Simulation summary

With harmonic transition-state theory on rev-vdW-DF2, we obtain for cyclo[C(CHC)CHCCHCHCH]* + O* → cyclo[C(CHC)CCCHCHCH]* + OH* on Ru(0001) (remark: this method missed its lab check on barriers; a much lower path may exist) a log10(k_f/s⁻¹) at 200 °C, per site at unit coverages of -7.8, a log10(k_f/s⁻¹) at 300 °C, per site at unit coverages of -3.9, a log10(k_f/s⁻¹) at 400 °C, per site at unit coverages of -1.2 and a lg(k_rev/s⁻¹) at 300 °C, site-normalised, unit coverages of 3.3.